| Compound | Symmetry | Method | Remark | Top optical phonon [cm-1] |
|---|---|---|---|---|
| Al7PSb6 | I-4m2 | GGA-PBEsol | without LO-TO splitting | 371 |
| CdZn5Te6 | R3m | GGA-PBEsol | without LO-TO splitting | 199 |